PET-MAD-S 1.6 (machine-learned potential) predicts that Ir5GaAl4 [P4/mmm, tetragonal] (remark: without LO-TO splitting) has an ω_max(Γ) of 434 cm⁻¹.
HSE06 gives Cu2CdGeSe2Te2 [Fmm2] a calculated direct band gap of 0.580 eV.
HSE06 gives InGeSb [P3m1, trigonal] a calculated energy gap of 0.0 eV.
optB88-vdW gives Li2CdGeS2Se2 [C2, monoclinic] an E_f of -0.9 eV atom⁻¹.
r2SCAN+rVV10 predicts that B4P3N [Imm2, orthorhombic] has an average distance between P and its 3 nearest neighbours of 1.853 Å.
MS1 predicts that Mg2AlGa3O8 [R-3m, rhombohedral] (shear strain of +3% between the [11-20] and [1-100] directions) has a strain energy of 3.235 meV atom⁻¹ and a shear stress of 3.212 GPa.
SCAN+rVV10 gives MnCo4Ga3 [R-3m, rhombohedral] a total magnetic moment per atom of 0.7 μ_B/atom.
SOGGA11 predicts that SrMgPtGe2 [I-4m2] has an average volume per atom of 21 Å³/atom.
SevenNet-0 (machine-learned potential) gives CuAg7Ge [Imm2] an average volume per atom of 17 Å³/atom.
MVS predicts that CsSbTe2 [R-3m, rhombohedral] (remark: doubtful) has a hole effective mass mh* harmonically averaged over directions of 0.621 m0.
PBE0 predicts that GaB2N2P [I-4m2, tetragonal] has a calculated direct band gap of 2.689 eV.
PBEsol gives Zn2SnSiN4 [I-4, tetragonal] ((001) in-plane biaxial strain of -1%) a wavenumber of the lowest-lying optical phonon at the Brillouin zone centre (negative if imaginary) of 156.0 cm⁻¹, an average electronic part of the relative permittivity of 6.288 and a directionally averaged long-wavelength refractive index of 2.507.
LDA predicts that PdSnSb2 [Cmmm, orthorhombic] has a wavenumber of the lowest-lying optical phonon at the Brillouin zone centre (negative if imaginary) of 66.42 cm⁻¹.
HSE06 gives TaGa2Al [I4/mmm] an average volume per atom of 16 Å³/atom.
LDA gives CsRb2InBrCl3 [Pm, monoclinic] a me* of 0.61 m0.
HISS gives WCo2Cu [I4/mmm] (on the lattice of WRh2Cu) an electronic DOS in a window of about ±0.2 eV centered on the Fermi energy of 0.405 states/eV per atom, a spin polarization around the Fermi energy of -38.35 % and a highest spin magnetic moment among all atomic sites of 1.961 Bohr magnetons.